When the band of the Si-O stretch of OH bonded to La and Si (mixed with the Si-O stretch of OH bonded to Si; the lower in wavenumber of 2 such; one mode per cell) at the reacting site after the step La-O-H* + HfCl4 → La-O-HfCl3* + HCl (earlier: LaCp3 binds at O-H and loses Cp as CpH, then H2O replaces the grafted group's Cp with OH, releasing CpH (twice)) on hydroxylated (101) face of α-cristobalite SiO2 with 4.9 OH nm⁻² present as single silanols (1.6 nm² surface cell) is calculated with r2SCAN+rVV10 (remark: not checked against measurements; the product may have lower forms), the per-cell infrared absorption intensity for light polarized normal to the surface is 84 km/mol.